Computed values

crystal	symmetry	system	functional	V/N [Å³/atom]
ordered AgInSe₀.₅Te₁.₅	P1	-	PET-MAD-S 1.6 (machine-learned potential)	32
Ga3AlP4	Amm2	at 3 GPa	GFN1-xTB (tight binding)	21
SnGe	Imm2	+1% biaxial strain in the (010) plane	GFN1-xTB (tight binding)	29
CoAu₃AgCd₃	P4mm	-	WC	17
KLiNb2O6	R3	-	SevenNet-l3i5 (machine-learned potential)	13
Sn3P2	Pn-3m	-	DFT-LDA	27
W3MoS8	P-6m2	-	GFN1-xTB (tight binding)	17
HfSnO4	Cmmm	+1% uniaxial strain along [100]	PET-MAD-S 1.6 (machine-learned potential)	12